Calculated properties

## Cr<sub>2</sub>HfZrN<sub>4</sub> [Cmmm], under biaxial strain of -3% in the (001) plane
SevenNet-l3i5 (machine-learned potential) results
E<sub>strain</sub>: 23.68 meV per atom
mean biaxial stress (tension positive): -12.28 GPa

## 21R-SiC [R3m], +3.6% biaxial strain in the (0001) plane
PET-OMat-S (machine-learned potential) results
E<sub>strain</sub>: 43.83 meV per atom
mean biaxial stress (tension positive): 17.23 GPa

## tantalum(V) oxide (Ta<sub>2</sub>O<sub>5</sub>) [Cmmm], under +4.5% shear between [010] and [100]
PET-OMat-S+D3(BJ) (machine-learned potential) results
E<sub>strain</sub>: 1.148 meV per atom
τ<sub>shear</sub>: 0.595 GPa

## Ti<sub>5</sub>C<sub>2</sub>N<sub>3</sub> [I4/mmm], +3% strain along [001], no Poisson relaxation
PET-OMat-S (machine-learned potential) results
E<sub>strain</sub>: 12.38 meV per atom
uniaxial normal stress (compression negative): 12.67 GPa

## Y<sub>2</sub>HfGeO<sub>7</sub> [Cm], +1.6% strain along [010], no Poisson relaxation
DFT (PBEsol) results
E<sub>strain</sub>: 1.361 meV per atom
uniaxial normal stress (compression negative): 2.170 GPa

## CdZn<sub>3</sub>O<sub>4</sub> [Amm2], under biaxial strain of -0.5% in the (001) plane
PET-OMAD-S (machine-learned potential) results
E<sub>strain</sub>: 0.157 meV per atom
mean biaxial stress (tension positive): -0.403 GPa

## K<sub>2</sub>PdC<sub>2</sub> [P-3m1], under biaxial strain of -2.25% in the (10-10) plane
DFT (PBE) results
E<sub>strain</sub>: 12.22 meV per atom
mean biaxial stress (tension positive): -3.230 GPa

## TaNbW<sub>2</sub>Mo<sub>2</sub> [Amm2], under biaxial strain of +0.8% in the (100) plane
MACE-MPA-0 (machine-learned potential) results
E<sub>strain</sub>: 3.662 meV per atom
mean biaxial stress (tension positive): 4.351 GPa

## Si<sub>2</sub>GeN<sub>4</sub> [P2<sub>1</sub>/m], under biaxial strain of -2.4% in the (100) plane
DFT (PBEsol) results
E<sub>strain</sub>: 18.28 meV per atom
mean biaxial stress (tension positive): -11.14 GPa

## BiSb<sub>3</sub>Se<sub>6</sub> [R3m], under +2.25% shear between [1-100] and [0001]
r2SCAN+D3(BJ) results
E<sub>strain</sub>: 0.910 meV per atom
τ<sub>shear</sub>: 0.485 GPa

## RuAs<sub>4</sub> [P2<sub>1</sub>/c], under biaxial strain of +2% in the (100) plane
PET-MAD-S 1.6 (machine-learned potential) results
E<sub>strain</sub>: 10.31 meV per atom
mean biaxial stress (tension positive): 4.240 GPa

## NaW7 [P-4m2], +3% biaxial strain in the (110) plane, other dimensions held
PET-OMAD-S (machine-learned potential) results
E<sub>strain</sub>: 45.66 meV per atom
mean biaxial stress (tension positive): 14.25 GPa

## Co2Ni3CuAl6 [Cm], -4.5% uniaxial strain along [001], other dimensions held
PET-OMat-S (machine-learned potential) results
E<sub>strain</sub>: 24.95 meV per atom
uniaxial normal stress (compression negative): -15.70 GPa

## Sr<sub>2</sub>TiNbO<sub>6</sub> [P4/mmm], under biaxial strain of +2.4% in the (110) plane
MACE-MPA-0 (machine-learned potential) results
E<sub>strain</sub>: 15.09 meV per atom
mean biaxial stress (tension positive): 7.419 GPa

## Bi3SbTe6, sheet, +2.4% biaxial strain in its plane
DFT (PBEsol) results
E<sub>strain</sub>: 7.647 meV per atom
avg. in-plane σ<sub>2D</sub> (tension > 0): 1.588 N/m

## ReRh [P4/mmm], -1% uniaxial strain along [110]
PET-OMAD-S (machine-learned potential) results
E<sub>strain</sub>: 1.503 meV per atom
uniaxial normal stress (compression negative): -3.405 GPa

## HfTi<sub>7</sub>Si<sub>8</sub> [Cm], uniaxial strain ε = -1.6% along [010]
PET-OMat-S (machine-learned potential) results
E<sub>strain</sub>: 2.244 meV per atom
uniaxial normal stress (compression negative): -2.921 GPa

## double perovskite MgLa<sub>2</sub>ZrO<sub>6</sub>, uniaxial strain ε = +1.5% along [100]
DFT (PBEsol) results
E<sub>strain</sub>: 1.718 meV per atom
uniaxial normal stress (compression negative): 3.002 GPa

## Li<sub>2</sub>RhPtGa<sub>4</sub> [R-3m], (0001) biaxial strain, ε<sub>∥</sub> = +2%, ε<sub>⊥</sub> = 0
CHGNet 0.3.0 (machine-learned potential) results
E<sub>strain</sub>: 7.000 meV per atom
mean biaxial stress (tension positive): 3.453 GPa

## Ag2CuSn [Pmm2], +3% biaxial strain in the (010) plane
DFT (PBE) results
remark: doubtful
E<sub>strain</sub>: 11.19 meV per atom

## SnGe<sub>7</sub>Si<sub>2</sub> [R3m], under biaxial strain of +2.25% in the (0001) plane
DFT (PBE) results
E<sub>strain</sub>: 9.774 meV per atom
mean biaxial stress (tension positive): 2.914 GPa

## TaAl5 [R-3c], +1.5% uniaxial strain along [0001]
DFT-LDA results
remark: doubtful
E<sub>strain</sub>: 2.696 meV per atom

## HfZrN [Cmmm], under biaxial strain of -3.6% in the (100) plane
DFT (PBE) results
remark: doubtful
E<sub>strain</sub>: 57.44 meV per atom

## Li<sub>4</sub>TaBiV<sub>2</sub>O<sub>12</sub> [R3], (0001) biaxial strain, ε<sub>∥</sub> = +2.4%, ε<sub>⊥</sub> = 0
DFT (PBEsol) results
E<sub>strain</sub>: 8.246 meV per atom
mean biaxial stress (tension positive): 5.134 GPa